Computed values

r²SCAN gives N on O's site next to Ta on Sn's site in rutile SnO2 (P42/mnm) (charge 0, Cs symmetry, local vibrational mode: the only one) (remark: its lab check passed, but had no case like this) a harmonic vibrational wavenumber of 904 cm-1, a harmonic wavenumber after ¹⁴N → ¹⁵N isotopic substitution at the defect N atom of 880 cm-1 and a vibrational frequency in the harmonic approximation with one nearby O labelled as ¹⁸O rather than ¹⁶O of 901 cm-1. ωB97M-V/C-PCM//B3LYP-D4 gives the aqueous cleavage of the Si-O bond of SiF3-OAl(OH)3⁻ (a cluster model of a silicate of Al) by OH⁻ (3 further explicit waters, etchant at 1 mol/L, an alternative to the lowest path found, associative path) (remark: this method missed its lab check; continuum solvation is poor at so high a charge; the metal has fewer neighbors than in many solids, so may react far more easily than its film; the metal may hold too few waters; forms with a further bridge, which can be much lower, were left out) a free energy of activation ΔG_act (25 °C, max. rise from reactants or any prior minimum) of 66.4 kJ/mol. r2SCAN ΔSCF on r2SCAN+rVV10 geometries gives a surface Ga atom (bonded to 3 As, and to S of the adsorbate; 0.6 Å below the adsorbate-free surface's top heavy atom) beside intact adsorbed H2S on pristine In0.5Ga0.5As(110) (surface coverage 0.69 nm⁻²) (remark: its lab check passed, but had no case like this; the alloy is an ordered stand-in; its calibration, in a metal, may not carry over) a binding energy E_b of the gallium 2p3/2 level with respect to the vacuum level of the surface without adsorbates (calibrated to one measured line) of 1121.87 eV. r2SCAN on HSE06 geometries gives a defect pair of scandium on the zirconium site and hydrogen in an interstitial position (Sc_Zr–H_i) in m-zirconium dioxide (charge -1, spin 1/2, about C1 symmetry, nucleus: Sc with 7 O at 2.09 to 2.23 Å and 1 H at 2.27 Å, part of the defect, 4.18 Å from the atom with the most spin) (remark: transition-metal guests' couplings missed their lab check; this charge is never the stable one) an a_iso(⁴⁵Sc) of 1.29 MHz and a b(⁴⁵Sc) (where A_∥ = a + 2b) of 0.49 MHz.